DFT results

With TASK, we obtain for a vacancy on the Ga site near the interface of SiO2 on both polar surfaces of GaN (depth 5.9 Å in GaN, interface 1 = Ga-polar (0001) GaN meeting SiO2, 4 N nearest neighbours) (remark: one site in one model; one charge is only metastable; the defect moves or rebonds away from this site; the same calculation in HSE06 missed its lab check) an energy of the +2/0 transition level relative to the valence-band edge of GaN of -0.15 eV. Calculations on missing N atom near the interface of an Al2O3 film on GaN(0001) (6.2 Å inside GaN from interface 2, Al2O3/GaN on the (000-1) N face) with HSE06 (remark: one site in one model; a metastable level; this method missed its lab check) yield an energy of the +3/+2 transition level relative to the valence-band edge of GaN of 0.43 eV and an energy of the +2/+1 transition level relative to the valence-band edge of GaN of 0.35 eV. With HSE06, we obtain for an N vacancy close to the Si3N4/GaN interface for the two polar orientations of GaN (1.4 Å inside GaN from interface 1, Si3N4/GaN on the (0001) Ga face) (remark: one site in one model; a metastable level; the defect moves or rebonds away from this site; this method missed its lab check) an energy of the 0/-1 transition level relative to the valence-band edge of GaN of 2.17 eV.